formula; case; functional; remark; result
the third transition state in the aqueous cleavage of the In-N bond of In(OH)2(H2O)-NHIn(OH)2(H2O) (a cluster model of InN) by HF2⁻; "3 further explicit waters, etchant at 1 mol/L, a path on which the metal first binds the new group; at this point: In-N breaks"; B3LYP-D4/C-PCM; -; "In-N distance (bond to the leaving group) 3.044 Å; magnitude of the imaginary frequency 137 cm-1"
gaseous In(NH2); name: amidoindium; ωB97X-D3(BJ); -; In-N distance 2.069 Å
second saddle point on the path by which F⁻ cleaves the In–N bond of the InN model compound In(OH)F(H2O)-NHIn(OH)2(H2O) in water; "3 further explicit waters, etchant at 1 mol/L, a path on which the metal first binds the new group; at this point: In-N breaks"; B3LYP-D4/C-PCM; -; "In-N distance (bond to the leaving group) 3.012 Å; magnitude of the imaginary frequency 137 cm-1"
transition state 1 of the In(OH)2(H2O)-NHIn(OH)2(H2O) + HF2⁻ reaction in water (In–N scission, cluster model of InN); "3 further explicit waters, etchant at 1 mol/L, a path on which the metal first binds the new group; at this point: In-F forms"; B3LYP-D4/C-PCM; -; "In-N distance (bond to the leaving group) 2.177 Å; magnitude of the imaginary frequency 109 cm-1; In-F distance (forming bond) 2.808 Å; angle between the forming bond and the bond to the leaving group 152 degrees"
InN cluster model In(OH)2(H2O)-NH2 in the intermediate state of its In–N bond-breaking reaction with H3PO4 in water; "3 further explicit waters, etchant at 1 mol/L, a path on which the metal first binds the new group; at this point: with the bond whole and a new group other than water on the metal"; B3LYP-D4/C-PCM; -; In-N distance (bond to the leaving group) 2.259 Å
gaseous In(NHMe)⁺; doublet, cation of: (methylamido)indium; ωB97X-D3(BJ); -; In-N distance 2.469 Å
the transition state in the aqueous cleavage of the In-N bond of In(OH)2(H2O)-NHIn(OH)2(H2O) (a cluster model of InN) by OH⁻; "3 further explicit waters, etchant at 1 mol/L, hydrolysis; at this point: In-N breaks"; B3LYP-D4/C-PCM; -; "In-N distance (bond to the leaving group) 3.101 Å; magnitude of the imaginary frequency 133 cm-1"
gaseous In(NMe2)2⁺; singlet, cation of: bis(dimethylamido)indium; ωB97X-D3(BJ); a ground state's spin is unsure; "In-N distance (center to ligand) 1.921 Å; N-In-N angle 174 degrees"
gaseous In(NEtMe)2⁺; singlet, cation of: bis(ethylmethylamido)indium; ωB97X-D3(BJ); the ion is at best metastable; "In-N distance (center to ligand) 1.928 Å; N-In-N angle 178 degrees"
gaseous In(iPr-fmd)3; iPr-fmd: N,N'-diisopropylformamidinato; PBE0-D3(BJ); -; "In-N distance (centre to ligand) 2.261 Å; intrinsic atomic orbital charge on the central In 1.00 e; Bader charge on the central In 1.82 e"
gaseous In(NH2)2⁺; singlet, cation of: diamidoindium; ωB97X-D3(BJ); -; "In-N distance (center to ligand) 1.927 Å; N-In-N angle 173 degrees"